Computed values

- La2YCuO6 (P2/m): r2SCAN (remark: doubtful: the cell and its end members may not have kept one structure) La3CuO6–Y3CuO6 mixing energy (P2/m endmembers as reference) 37.44 meV per atom